Simulation summary

| Crystal | Symmetry | System | Method | Remark | Result |
|---|---|---|---|---|---|
| monoclinic RbCaBrI₂ | P2₁/m, no. 11 | - | r2SCAN+SOC | - | mean electron mass 0.79 electron masses |
| TiAgIn | - | (11-20) film, about 9 Å thick | HSE12s | - | work function 4.52 eV |
| hexagonal MgLaCu₂(10-10) surface | P6₃/mmc, no. 194 | 7.9 Å film | r2SCAN+SOC | doubtful | density of states within about 0.2 eV of the Fermi level 0.704 states/eV per atom |
| Ba2SrIn | P4mm | Cs substituting for Ba (12-fold site), 1 in 16 | HISS | - | density of states within about 0.4 eV of the Fermi level 0.973 states/eV per atom |
| tetragonal LiCuAlGaSe₄ | I-4, no. 82 | - | DFT (PBEsol) | doubtful | hole mass (harmonic mean over directions) 0.444 m_e |
| rhombohedral Sc₄RhPt₂Zn | R-3m, no. 166 | - | DFT-LDA | doubtful: it includes the strain energy of another functional's geometry | energy of formation -0.99 eV per atom |
| trigonal Ta₂WMoC₄(11-20) surface | P3m1, no. 156 | 4.4 Å film | DFT (r2SCAN) | - | mean distance to the nearest neighbour 2.084 Å; distance between the film's outermost nuclei 2.833 Å; shortest distance between two atoms 2.023 Å |
| YI₃ | - | neutral vacancy on the iodine sublattice (V_I) (2-fold site) in a sheet, 32-atom cell, I-rich | DFT (PBEsol) | - | defect formation energy 3.06 eV |
| hexagonal YSi₂ | - | iridium atom occupying a silicon lattice site (Ir_Si), 1 in 24 | DFT (PBEsol) | doubtful | substitution energy -2.47 eV |
| tetragonal YMn₂Al₂C | P4/mmm, no. 123 | nitrogen atom occupying a carbon lattice site (N_C), 1 in 4 | DFT (PBEsol) | - | substitution energy -0.79 eV |
| cubic Cu₃SbSe₄ | P-43m, no. 215 | neutral antisite antimony on the selenium sublattice (Sb_Se), 32-atom cell, from the pure elements | DFT (PBEsol) | - | defect formation energy 1.00 eV |
| Magnéli phase Ti₆O₁₁ | P-1, no. 2 | bismuth atom occupying a titanium lattice site (Bi_Ti) (site 5 of 6), 1 in 12 | r2SCAN+D3(BJ) | doubtful: it includes the strain energy of another functional's geometry | substitution energy 5.93 eV |
| monoclinic BaAu₃TlIn₂ | Pm, no. 6 | - | r2SCAN+D3(BJ)-ATM | - | density of states within about 0.4 eV of the Fermi level 0.368 states/eV per atom; energy of mixing from BaAu3In3 and BaAu3Tl3 in the Pmmn structure 2.209 meV/atom |
| Y3Fe2B2N3 | I4/mmm | - | DFT (PBEsol) | - | lattice constant a 3.412 Å; lattice constant c 20.28 Å; density 6.217 g/cm³; mean distance to the nearest neighbour 1.976 Å; shortest distance between two atoms 1.486 Å |
| hexagonal Cr₄AuGaC₂ | P-6m2, no. 187 | - | MACE-MPA-0 (machine-learned potential) | - | energy of formation -0.09 eV per atom |
| CdAlAsSe | R3m | Ga substituting for Al, 1 in 7 | PET-OMat-S+D3(BJ) (machine-learned potential) | - | substitution energy 0.35 eV |
| tetragonal CoNi₃Cu₄ | P-4m2, no. 115 | iron atom occupying a cobalt lattice site (Fe_Co), 1 in 4 | PET-OMat-S (machine-learned potential) | - | substitution energy -0.29 eV |
| Y3Si | Pnma | (010) surface, 13.6 Å film | r2SCAN+SOC | doubtful: it includes the strain energy of another functional's geometry | surface energy 1.16 J/m² |
| monoclinic Ta₁₀BiSb | C2/m, no. 12 | - | SevenNet-l3i5 (machine-learned potential) | doubtful: it relaxed to a cell whose proportions differ from the given one's by over 8% | energy of formation 0.12 eV per atom |
| Sc4GeO8 | C2/m | - | r2SCAN+D3(BJ)-ATM | - | volume 11.8 Å³ per atom |
| As2OS2 | P1 | neutral O vacancy (site 2 of 2), 30-atom cell, from the pure elements | SevenNet-l3i5+D3(BJ) (machine-learned potential) | - | defect formation energy 2.71 eV |
| hexagonal TiMo₃Te₈ | P-6m2, no. 187 | - | rVV10 | - | density of states within about 0.4 eV of the Fermi level 0.307 states/eV per atom |
| monoclinic AgAuS | P2₁/m, no. 11 | tellurium atom occupying a sulfur lattice site (Te_S), 1 in 12 | HSE06+D3(BJ) | doubtful: it includes the strain energy of another functional's geometry | substitution energy 0.49 eV |
| Sr2GaSbP | P21/m | (010) surface, 4.4 Å film | hybrid DFT (HSE06) | - | theoretical band gap 0.24 eV |
| orthorhombic Ti₇Rh | Immm, no. 71 | - | DFT (PBEsol) | - | density of states within about 0.2 eV of the Fermi level 1.400 states/eV per atom; shear modulus (Hill average) 45.33 GPa; Young's modulus (Hill average) 121.9 GPa; Poisson's ratio (Hill average) 0.345; longitudinal speed of sound in a polycrystal 5.803 km/s; transverse speed of sound in a polycrystal 2.823 km/s |
| tetragonal Sc₂MoGa₅ | I4mm, no. 107 | yttrium atom occupying a scandium lattice site (Y_Sc), 1 in 8 | hybrid DFT (HSE06) | - | substitution energy 0.22 eV |
| tetragonal SrBe₂P₂ | I4/mmm, no. 139 | - | DFT (PBEsol) | - | bulk modulus 75 GPa |
| monoclinic Mg₂CdHgSeTe₃ | Pm, no. 6 | - | BLYP+D3 | - | energy of formation -0.74 eV per atom |
| tetragonal FeCo₄Ga₅(1 0 1) surface | P4/mmm, no. 123 | 11.1 Å film | DFT (PBEsol) | - | density of states within about 0.2 eV of the Fermi level 0.728 states/eV per atom; spin polarisation near the Fermi level -21.65 %; largest spin moment on one atom 2.109 μB |
| tetragonal Ag₂CuPS₄ | I-4, no. 82 | - | DFT (PBEsol) | - | elastic constant C13 65.83 GPa; elastic constant C33 84.96 GPa; elastic constant C44 11.40 GPa; Poisson's ratio (Hill average) 0.410; longitudinal speed of sound in a polycrystal 4.495 km/s; transverse speed of sound in a polycrystal 1.757 km/s |
| tetragonal Cd₄HgSeTe₄ | I-4, no. 82 | - | DFT (r2SCAN) | - | hole mass (harmonic mean over directions) 0.173 m_e; shear modulus (Hill average) 14.31 GPa; Young's modulus (Hill average) 38.61 GPa; elastic constant C11 58.21 GPa; elastic constant C12 32.62 GPa; elastic constant C13 37.00 GPa |
| orthorhombic Sr₂Pt₃AuGa₄ | C222, no. 21 | silicon atom occupying a gallium lattice site (Si_Ga) (site 2 of 3), 1 in 12 | PET-OMat-S (machine-learned potential) | - | substitution energy 0.02 eV |